DFT results

Formula, Space group, Functional, Remark, Enthalpy of mixing ΔH_mix from the P21/m end members MgSn3O4 and MgGe3O4 [meV atom⁻¹]
Sn5Mg2GeO8, Pm, PBE, doubtful: it includes the strain energy of another functional's geometry, 5.392